formula & case & functional & remark & gallium-69 contact hyperfine constant [MHz] & ⁶⁹Ga anisotropic hyperfine parameter b (A∥ = a + 2b) [MHz] \\
\hline
gallium nitride (GaN) & phosphorus–phosphorus defect pair (PN–PN), charge +1, spin 1/2, about Cs symmetry, nucleus: Ga with 4 N at 1.94 to 1.96 Å, 3.3 Å from the atom with the most spin, mean of 2 alike & DD-PBE0 on HSE06 geometries & this charge is never the stable one; the isotropic part lacks core polarization & -8.76 & 0.97 \\